r2SCAN run on MnFe in P4/mmm, tetragonal, (100) in-plane biaxial strain of -3% (remark: doubtful) finished: average DOS within approximately ±0.2 eV of the Fermi level = 1.353 states/eV per atom, mean magnitude of the group velocity on the Fermi surface = 3.476 10⁵ m/s
LAK run on RbNaTa2O6 in P4/mmm (remark: doubtful) finished: hole conductivity effective mass (directional harmonic mean) = 1.562 m₀
optB86b-vdW run on SiC in P63/mmc finished: theoretical bandgap energy = 1.06 eV [experimental value: SiC (phase not stated): band gap 2.86 eV (298 K, one of two polymorphs)]
PET-OMAD-S (machine-learned potential) run on TaNb3O8 in Cmmm, +3.6% shear strain between [010] and [100] finished: energy relative to the unstrained structure = 1.826 meV per atom, τ = 1.292 GPa
r2SCAN run on rhombohedral FeF3 in R-3c, +3% biaxial strain in the (0001) plane, other dimensions held finished: theoretical bandgap energy = 3.13 eV
r2SCANh run on BaSrHfTiO₆ in F4̄3m, cubic, (001) in-plane biaxial strain of -1.5% finished: theoretical minimum direct band gap = 3.807 eV
PBE+D3(BJ) run on ordered AlSe₀.₅S₀.₅ in R3m, rhombohedral, under 4.5 GPa finished: relative volume variation = -9.592 %
PW91 run on ordered W₀.₅Mo₀.₅O₃ in P4mm, tetragonal (remark: without LO-TO splitting) finished: top zone-centre optical mode = 992 cm-1
PBE+D3(BJ) run on hexagonal mercuric oxide, (0001) in-plane biaxial strain of -1.5% finished: lowest zone-centre optic mode frequency (negative when imaginary) = 37.15 cm-1
PBE run on CoAg₂Cu in Pmm2, orthorhombic, (001) in-plane biaxial strain of +3% (remark: doubtful) finished: mean magnitude of the group velocity on the Fermi surface = 2.595 10⁵ m/s
PBEsol run on anatase hafnium oxide in I4₁/amd, tetragonal finished: theoretical bandgap energy = 4.39 eV [experimental value: HfO2 (monoclinic, P21/c): band gap 5.7 eV]
SevenNet-l3i5+D3(BJ) (machine-learned potential) run on BaGaBO₃Cl₂ in P6₃/m, hexagonal (remark: without LO-TO splitting) finished: top zone-centre optical mode = 1158 cm-1
PET-OMat-S (machine-learned potential) run on MnFe2Ni3 in Pmmm, -3.6% biaxial strain in the (100) plane, other dimensions held finished: energy relative to the unstrained structure = 28.08 meV per atom, half-trace of the in-plane stress tensor (compression negative) = -8.325 GPa
r2SCAN run on ordered ReS₁.₂₅Se₀.₇₅ in P3m1, trigonal finished: average DOS within approximately ±0.4 eV of the Fermi level = 0.729 states/eV per atom
PBE run on rock-salt SnSb in Fm-3m finished: average DOS within approximately ±0.2 eV of the Fermi level = 0.468 states/eV per atom, mean magnitude of the group velocity on the Fermi surface = 13.13 10⁵ m/s, shear modulus (VRH average) = 23.61 GPa, Hill-averaged Young's modulus = 61.43 GPa, c11 = 118.8 GPa, c12 = 17.74 GPa
PBE+D3(BJ) run on Mo2S3Te in Imm2 finished: hole conductivity effective mass (directional harmonic mean) = 2.617 m₀
MACE-MPA-0 (machine-learned potential) run on GeSnO₃ in Pm3̄m, cubic finished: volume = 13.2 Å3/atom
PBE run on NbW₂CN₂ in P3m1, trigonal finished: average DOS within approximately ±0.4 eV of the Fermi level = 0.518 states/eV per atom
HSE06@PBE run on InOF in Fddd finished: theoretical minimum direct band gap = 2.856 eV
SevenNet-0 (machine-learned potential) run on In₃Na₅O₄ in I4/mmm, tetragonal finished: shear modulus (VRH average) = 19.25 GPa, Hill-averaged Young's modulus = 48.14 GPa
PBEsol run on Al₂SbCl in R3̄m, rhombohedral, using the In₂SbCl cell parameters finished: mean distance to the closest neighbouring atom = 2.986 angstrom, ⟨d⟩ from the Al site to its 6 NNs = 3.066 angstrom
r2SCAN run on Si₁₁C in Pm, monoclinic, (001) in-plane biaxial strain of +0.5% finished: average DOS within approximately ±0.4 eV of the Fermi level = 0.043 states/eV per atom, energy relative to the unstrained structure = 0.634 meV per atom, half-trace of the in-plane stress tensor (compression negative) = 1.147 GPa
GW (G₀W₀@PBE) run on HfSnO₄ in Cmmm, orthorhombic, uniaxial strain ε = +1.2% along [001] finished: theoretical minimum direct band gap = 3.927 eV
rev-vdW-DF2 run on CdSnSbBi in Pmm2, orthorhombic, (100) in-plane biaxial strain of -2% finished: average DOS within approximately ±0.2 eV of the Fermi level = 0.461 states/eV per atom, mean magnitude of the group velocity on the Fermi surface = 6.928 10⁵ m/s, half-trace of the in-plane stress tensor (compression negative) = -0.883 GPa